Calculated properties

DFT (LDA) run on ordered Hf0.5Ti1.5NbC3 (C2/m), boron at the carbon position (B_{C}) (site 2 of 2), sublattice concentration 1/18 finished: DOS within ~0.4 eV of EF = 0.276 states/eV per atom
DFT-r2SCAN run on Ca2 Co1 Cu1 O4 (Cmmm) (remark: doubtful) finished: enthalpy of formation = -2.0 eV/atom
DFT-r2SCAN run on MnSn2O2Cl2, sheet finished: length of lattice vector a = 3.599 Å, lattice constant b = 12.11 Å, z_max − z_min of the atomic positions = 3.550 Å
rVV10 run on TaS2 (tantalum disulfide) (R-3m), indium at the tantalum position (In_{Ta}), In doping level: 14.3% (remark: doubtful: the cells may differ in a second way, such as a distortion that only some of them made, so their differences needn't come from the stated change) finished: DOS within ~0.4 eV of EF = 0.391 states/eV per atom
r2SCAN+D4 run on Al2 Ga3 N2 P3 (Cm) finished: enthalpy of formation = -0.6 eV/atom
BEEF-vdW run on Br1 Sb1 Sr2 (R-3m), (11-20)-oriented surface, 4.7 Å thick layer finished: E_vac − E_VBM = 4.0 eV
r2SCAN+rVV10 run on Ru3PtPd2Si3 (Pm) finished: DOS within ~0.4 eV of EF = 0.638 states/eV per atom
PET-MAD-S 1.6+D3(BJ) (machine-learned potential) run on As1 Ga6 P2 Sb3 (P1), neutral native gallium interstitial (Ga_{i}), pure-element reservoirs, 24-atom supercell finished: defect formation enthalpy ΔHf = 1.8 eV
SG4 run on Pt3Sn4 (C2/m) finished: computed energy band gap = 0.0 eV
DFT-r2SCAN run on AlB2-type ZrB2 (P6/mmm), Al substituting for Zr, 1 in 8 finished: substitutional energy = 3.7 eV
DFT-r2SCAN run on CoFe (P-6m2), Ni substituting for Fe, 1 in 18 finished: DOS within ~0.4 eV of EF = 0.966 states/eV per atom, spin polarization near the Fermi level = -72.93 %, cell spin magnetic moment = 78.55 μ_B, largest single-site spin moment (m_max) = 2.823 μ_B
optPBE-vdW run on N3 Ti4 (R-3m), (11-20)-oriented surface, 5.9 Å thick layer (remark: doubtful: it includes the strain energy of another functional's geometry) finished: surface energy γ = 2.8 J m⁻²
DFT (LDA) run on In1 N3 Sc1 Y1 (P2/m), carbon at the nitrogen position (C_{N}) (next to 3 In, 1 Sc and 2 Y), sublattice concentration 1/12 (remark: doubtful: it includes the strain energy of another functional's geometry) finished: substitutional energy = 4.2 eV
M11 run on Ag1 Cs1 S3 Te1 (P2_1/c), antimony at the sulfur position (Sb_{S}) (site 3 of 3), sublattice concentration 1/12 (remark: doubtful: a hybrid seldom loses a moment, so this one has probably kept a false state from its start) finished: computed max. energy gap near EF = 2.920 eV, computed highest occupied to lowest unoccupied eigenvalue gap = 0.000 eV, cell spin magnetic moment = 0.000 μ_B, largest single-site spin moment (m_max) = 0.000 μ_B; vs observed: undoped Ag1 Cs1 S3 Te1 (β-KAgTeS3 type): band gap 2.4 eV
DFT-PBEsol run on Cd1 Li2 S1 Se2 Si1 Te1 (Cm) finished: enthalpy of mixing ΔH_mix from the Cm end members Li2CdSiSe3Te and Li2CdSiS3Te = -3.638 meV per atom
DFT-HSE06 run on L12 TiPt3 (Pm-3m), Ag substituting for Ti, 1 in 8 (remark: doubtful) finished: substitutional energy = 2.7 eV
DFT-r2SCAN run on chalcopyrite BeSiAs2 (I-42d) finished: enthalpy of formation = -0.3 eV/atom
DFT-r2SCAN run on Br5 Cs2 F1 Re1 (I4mm), (100)-oriented surface, 11.2 Å thick layer (remark: not the ground state) finished: E_vac − E_VBM = 5.9 eV
DFT-PBEsol run on Pb2 S2 Se1 Sn1 (P1), chlorine at the selenium position (Cl_{Se}) (next to 3 Pb and 3 Sn), sublattice concentration 1/6 finished: computed highest occupied to lowest unoccupied eigenvalue gap = 0.000 eV
DFT-PBEsol run on Ca1 Fe1 O1 Se1 (Pnma), neutral iron vacancy defect (Vac_{Fe}), pure-element reservoirs, 32-atom supercell finished: defect formation enthalpy ΔHf = 0.3 eV
DFT-PBEsol run on Bi1 Sc3 Te2 (I4/mmm), (001)-oriented surface, 8.8 Å thick layer finished: DOS within ~0.2 eV of EF = 0.580 states/eV per atom
OFR2 run on Al2 Co5 Ga4 (Imm2) (remark: doubtful: it includes the strain energy of another functional's geometry) finished: enthalpy of formation = -0.4 eV/atom
r2SCAN+SOC run on LaY2Ga6 (P-31m), Al substituting for Ga, 1 in 18 (remark: doubtful: it includes the strain energy of another functional's geometry) finished: substitutional energy = 0.4 eV
LC-ωPBE run on GaAl3Sb2As2 (Amm2) finished: computed energy band gap = 5.3 eV
DFT-r2SCAN run on Cr1 Mn2 Ni1 (P4/mmm), tungsten at the chromium position (W_{Cr}), sublattice concentration 1/8 (remark: doubtful) finished: DOS within ~0.4 eV of EF = 0.726 states/eV per atom, cell spin magnetic moment = 40.07 μ_B, largest single-site spin moment (m_max) = 3.303 μ_B
DFT-PBEsol run on Co1 Mg2 O6 W1 (R3), silver at the magnesium position (Ag_{Mg}) (site 1 of 2), sublattice concentration 1/8 finished: cell spin magnetic moment = 13 μ_B, largest single-site spin moment (m_max) = 2.638 μ_B
DFT-PBEsol run on Cu1 Rh4 (I4/m), (110)-oriented surface, 12.6 Å thick layer finished: DOS within ~0.2 eV of EF = 1.347 states/eV per atom
DFT-HSE06 run on Ba1 Co1 Ga6 (P4/mmm), nickel at the cobalt position (Ni_{Co}), sublattice concentration 1/4 finished: DOS within ~0.4 eV of EF = 0.315 states/eV per atom
HSE12s run on Bi3 Ca5 (P6_3/mcm), neutral calcium-on-bismuth antisite (Ca_{Bi}), 32-site supercell finished: DOS within ~0.4 eV of EF = 0.290 states/eV per atom
DFT-PBEsol run on Au6 Ca1 Zn6 (C2/m) finished: DOS within ~0.4 eV of EF = 0.287 states/eV per atom
MACE-MPA-0 (machine-learned potential) run on Al3 Ga2 Zn3 (R-3m) finished: C44 = 18.91 GPa, max. Γ phonon freq. (computed cell) = 240.8 cm-1, Hill-averaged Poisson ratio = 0.419, longitudinal sound speed in the polycrystalline material = 3.871 km s⁻¹, transverse acoustic velocity vT in polycrystalline form = 1.443 km s⁻¹, Debye temperature ΘD from the average sound velocity = 191.5 K
DFT-HSE06 run on Ti3VSi8 (C2), Ga substituting for Si (site 5 of 6), 1 in 24 finished: DOS within ~0.4 eV of EF = 0.226 states/eV per atom